Simulation summary

Formula	Space group	Case	Theory	Remark	Result	lab value
Mo₂LaSi₂C	P4/mmm	(001) surface, slab: large	RPBE	-	C adsorption energy (RPBE) 2.14 eV; O adsorption energy (RPBE) -1.80 eV; difference in energy of adsorption (C minus O) at the GGA-RPBE level 3.94 eV	-
Zn₃Hf₃N	Fd3̄m	-	PBEsol	-	density ρ 11.85 g/cm³; E_compound − E_competing phases -47 meV atom⁻¹; electronic DOS g(E_F) 0.55 per eV per atom	-
HgGa2Te2	R-3m	-	rev-vdW-DF2	-	density ρ 6.06 g/cm³	-
Al₄Au₄Sr₃	Immm	(510) surface	r2SCAN	-	specific surface energy 0.82 J/m^2	-
MgCaF₄	P2₁/c	-	DD-r2SCANH	-	calculated band gap 13.36 eV	-
CrFeTeO₆	P4₂nm	neutral Cr vacancy defect (v_Cr)	r2SCAN+U	-	change in net spin moment caused by a single vacancy 6 μ_B	-
ordered Sb₂Se₁.₅S₁.₅	Pmc2₁	neutral Sb vacancy defect (v_Sb)	r2SCAN+rVV10	-	change in net spin moment caused by a single vacancy 1 μ_B	-
GaCrO3	C2/c	-	r2SCAN	-	volume 10.5 Å³ per atom	-
GaZnAgTe₃	C222₁	-	DD-RSH-CAM with spin-orbit coupling	-	calculated smallest vertical gap relative to the band gap E_g, both from DD-RSH-CAM 0.00 eV	-
wurtz-stannite CdCu₂SiS₄	-	-	r2SCAN+rVV10, averaged at 300 K	-	average hole effective mass 1.14 mₑ	-
keatite silicon(IV) oxide	-	(102) surface	r2SCAN	-	specific surface energy 1.80 J/m^2	SiO2 (amorphous): mean surface energy = 0.259 J/m² (296 K, heat of solution)
YLa₄Te₇	C2/m	-	r2SCAN+rVV10	-	density ρ 6.00 g/cm³; E_compound − E_competing phases 28 meV atom⁻¹; E_coh 5.05 eV atom⁻¹; electronic DOS g(E_F) 0.17 per eV per atom	-
IrMgO₄	Cmmm	-	r2SCAN	-	shear modulus μ 78 GPa; elastic modulus 202 GPa	-
Hf₅Sc₅Ge₆	Amm2	-	r2SCAN	-	formation energy -0.80 eV atom⁻¹	-
GeSb₄S₇	P3̄m1	(101̄3) surface	the study of adsorption in HSE06+D4 (starting from r2SCAN+D4's structures)	-	adsorption energy E_ads of CO calculated using HSE06 with the D4 dispersion correction -0.22 eV	-
β1-potassium hexafluorouranate(IV)	-	(101̄0) surface	r2SCAN+rVV10	-	specific surface energy 0.45 J/m^2	-
bismuth oxysulphide	Pnnm	interstitial Ag atom (Agᵢ)	r2SCAN, against HSE06's band edges	-	deepest defect transition level, from the nearer of the VBM and CBM 0.17 eV	-
TaHf₅Ge₄	P4/m	(310) surface	r2SCAN	-	E_vac − E_F 4.00 eV	-
rock-salt gadolinium(II) oxide	-	(331) surface	r2SCAN	-	specific surface energy 1.02 J/m^2	-
CdMg₅O₆	C2/m	-	HSE06	-	calculated band gap 4.60 eV	-
Cd₇Hg₈BiO₁₆	C2/m	(010) surface	r2SCAN	-	E_vac − E_F 3.62 eV	-
SrCu4Sn2	I4/mcm	(310) surface	r2SCAN	on (310), C next to Sr, H to Cu	dissociative chemisorption energy of CH₄ with fragments on neighbouring sites at the r²SCAN level 0.09 eV	-
Ti₃Ba₃O₈	C2/m	-	r2SCAN+rVV10	the magnetic order is undecided	net spin moment 0.14 μB per atom	-
HgInAsSe	R3m	-	HSE06 with spin-orbit coupling	-	bandgap calculated using HSE06 with SOC 0.08 eV; HSE06 spin splitting at the valence band maximum 4 meV; coefficient of the k-linear term in the valence-band-edge spin splitting calculated with HSE06 0.15 eV Å; relative weight of the Rashba component in the HSE06 valence-band-edge spin texture 0.00 %; HSE06 spin-splitting energy ΔE at the CBM 13 meV; coefficient of the k-linear term in the conduction-band-edge spin splitting calculated with HSE06 1.98 eV Å	-